Simulation summary

[r2SCAN] Al3In2Au8 in Cmmm, no. 65: Im ε_inter at ħω = 0.5 eV = 124, Im ε_inter at ħω = 0.75 eV = 89, Im ε_inter at ħω = 1 eV = 50, Im ε_inter at ħω = 1.25 eV = 34, Im ε_inter at ħω = 1.5 eV = 26, Im ε_inter at ħω = 2 eV = 16